First-principles data

r²SCAN gives Ca(ClO2)2 [Ccce] an optical permittivity ε_opt of 3.06.
r²SCAN gives Ge23Si4 [Fd-3m, #227] an optical permittivity ε_opt of 15.37.
r²SCAN gives sodium tetrafluoroberyllate [Pnma, #62] an optical permittivity ε_opt of 1.80.
Experimentally, CaSO4 (Cmcm) has an electronic permittivity of 2.5 (anhydrite, polycrystal, at optical frequencies). r²SCAN gives calcium sulfate [Cmcm, #63] an optical permittivity ε_opt of 2.45, a wavenumber of the lowest optical phonon at the Γ point of -51 cm-1 and a highest Γ-point phonon frequency including LO–TO splitting of 1250 cm-1.
r²SCAN gives Na4LiMg2AlF12 [P-1, #2] an optical permittivity ε_opt of 1.90, a lowest optical phonon frequency of 100 cm-1, a highest Γ-point phonon frequency including LO–TO splitting of 683 cm-1 and a 1/ε_∞ − 1/ε_0 of 0.389.
r²SCAN gives lead hafnate [R3m, #160] an optical permittivity ε_opt of 5.31, a wavenumber of the lowest optical phonon at the Γ point of 77 cm-1, a highest Γ-point phonon frequency including LO–TO splitting of 668 cm-1 and a mean polar phonon frequency of 104 cm-1.
r²SCAN predicts that PbBiScSe4 [P2/m, #10] has an optical permittivity ε_opt of 13.91.
r²SCAN predicts that Li2TiWO6 [Pc, #7] has an optical permittivity ε_opt of 5.00, a wavenumber of the lowest optical phonon at the Γ point of -100 cm-1 and a highest Γ-point phonon frequency including LO–TO splitting of 871 cm-1.
r²SCAN gives ScBr3Cl2 [C2/m, #12] an optical permittivity ε_opt of 4.27.
r²SCAN gives NaAuSe [I4/mmm] an optical permittivity ε_opt of 4.48.
r²SCAN predicts that K2LiNbO4 [Amm2, #38] has an optical permittivity ε_opt of 3.53, a wavenumber of the lowest optical phonon at the Γ point of 140 cm-1, a highest Γ-point phonon frequency including LO–TO splitting of 925 cm-1 and a mean polar phonon frequency of 214 cm-1.
r²SCAN gives CuTaCl6 [R-3, #148] an optical permittivity ε_opt of 6.41, a lowest optical phonon frequency of 26 cm-1, a highest Γ-point phonon frequency including LO–TO splitting of 375 cm-1 and a ν(Cu) for oscillation in unison with its own images of 69 cm-1.
r²SCAN predicts that Li2HF [P3m1] has an optical permittivity ε_opt of 2.34, a wavenumber of the lowest optical phonon at the Γ point of 122 cm-1, a highest Γ-point phonon frequency including LO–TO splitting of 1146 cm-1 and a mean polar phonon frequency of 443 cm-1.
r²SCAN predicts that perovskite ErScO3 has an optical permittivity ε_opt of 4.32, a wavenumber of the lowest optical phonon at the Γ point of 76 cm-1, a highest Γ-point phonon frequency including LO–TO splitting of 709 cm-1 and a mean polar phonon frequency of 135 cm-1.
r²SCAN predicts that Cs2NaTa(O2)4 [I-42m, #121] has an optical permittivity ε_opt of 2.71, a wavenumber of the lowest optical phonon at the Γ point of -39 cm-1 and a highest Γ-point phonon frequency including LO–TO splitting of 896 cm-1.
r²SCAN predicts that Na2AgAs [Cmcm] has an optical permittivity ε_opt of 9.65.
PBEsol gives RbLiTiO3 [Cmcm, #63] an optical permittivity ε_opt of 3.72, a wavenumber of the lowest optical phonon at the Γ point of 64 cm-1, a highest Γ-point phonon frequency including LO–TO splitting of 859 cm-1 and a 1/ε_∞ − 1/ε_0 of 0.197.
r²SCAN predicts that TlAgCdSe2 [P3m1] has an optical permittivity ε_opt of 9.37.
r²SCAN predicts that Be(N3)Cl [Pmma, #51] has an optical permittivity ε_opt of 2.98.
r²SCAN predicts that Be7SiN6 [Pmn21, #31] has an optical permittivity ε_opt of 4.38, a lowest optical phonon frequency of 158 cm-1, a highest Γ-point phonon frequency including LO–TO splitting of 1127 cm-1 and a negative-permittivity bandwidth in the 770–1250 cm⁻¹ range of 134 cm-1.
r²SCAN gives TlGeSbTe3 [P3m1] an optical permittivity ε_opt of 36.56.
r²SCAN predicts that BeCN2 [R3m, #160] has an optical permittivity ε_opt of 4.11, a wavenumber of the lowest optical phonon at the Γ point of 168 cm-1, a highest Γ-point phonon frequency including LO–TO splitting of 1574 cm-1 and a mean polar phonon frequency of 494 cm-1.
r²SCAN gives samarium vanadate [Ia-3d, #230] an optical permittivity ε_opt of 3.94, a lowest optical phonon frequency of 61 cm-1, a highest Γ-point phonon frequency including LO–TO splitting of 951 cm-1 and a negative-permittivity bandwidth in the 770–1250 cm⁻¹ range of 109 cm-1.
r²SCAN gives TlNbWO6 [R3m] an optical permittivity ε_opt of 5.70, a wavenumber of the lowest optical phonon at the Γ point of 104 cm-1 and a highest Γ-point phonon frequency including LO–TO splitting of 951 cm-1.
r²SCAN gives LiNbRhTl [F-43m, #216] an optical permittivity ε_opt of 25.35, a wavenumber of the lowest optical phonon at the Γ point of 151 cm-1 and a highest Γ-point phonon frequency including LO–TO splitting of 394 cm-1.
r²SCAN predicts that Ag2PbBr4 [P4/mmm, #123] has an optical permittivity ε_opt of 5.59, a lowest optical phonon frequency of -8 cm-1 and a highest Γ-point phonon frequency including LO–TO splitting of 160 cm-1.
Measurements on LiI (phase not stated) find an electronic permittivity of 3.8 (from n squared). r²SCAN gives wurtzite lithium iodide an optical permittivity ε_opt of 3.07.
r²SCAN gives K2Cu2HfTe4 [C222] an optical permittivity ε_opt of 6.30.
r²SCAN gives barium tellurite [P21/m, #11] an optical permittivity ε_opt of 3.64, a wavenumber of the lowest optical phonon at the Γ point of 55 cm-1 and a highest Γ-point phonon frequency including LO–TO splitting of 763 cm-1.
r²SCAN gives AuRhS2 [R-3m] an optical permittivity ε_opt of 12.39, a wavenumber of the lowest optical phonon at the Γ point of 85 cm-1 and a highest Γ-point phonon frequency including LO–TO splitting of 440 cm-1.
r²SCAN predicts that alpha-sodium antimony disulfide has an optical permittivity ε_opt of 6.87, a lowest optical phonon frequency of 57 cm-1, a highest Γ-point phonon frequency including LO–TO splitting of 341 cm-1 and a ν(Na) for oscillation in unison with its own images of 142 cm-1.
r²SCAN gives CaAl2S4 [I-4] an optical permittivity ε_opt of 4.33, a wavenumber of the lowest optical phonon at the Γ point of 100 cm-1 and a highest Γ-point phonon frequency including LO–TO splitting of 532 cm-1.